monoclinic hafnium dioxide (space group #14), complex formed by a C atom occupying an O lattice site and an Y atom occupying a Hf lattice site, charge +2, spin 1/2, on the O site with 3 Hf at a mean 2.08 Å, about C1 symmetry, nucleus: Y with 6 O at 2.14 to 2.29 Å and 1 C at 2.66 Å, part of the defect, 2.66 Å from the atom with the most spin
functional: PBEsol on HSE06 geometries
remark: the isotropic part lacks core polarization
isotropic hyperfine constant a of yttrium-89: 1.32 MHz
anisotropic ⁸⁹Y hyperfine parameter b (A∥ = a + 2b): -0.25 MHz

HZO (space group #7), complex formed by an Al atom occupying a Hf lattice site and an Y atom occupying a Zr lattice site, polar orthorhombic phase, Hf and Zr in alternate (001) planes, charge -1, spin 1/2, about C1 symmetry, nucleus: Y with 7 O at 2.13 to 2.45 Å, part of the defect, 2.45 Å from the atom with the most spin
functional: PBEsol on HSE06 geometries
remark: this charge is never the stable one; the isotropic part lacks core polarization
isotropic hyperfine constant a of yttrium-89: 0.54 MHz
anisotropic ⁸⁹Y hyperfine parameter b (A∥ = a + 2b): -0.51 MHz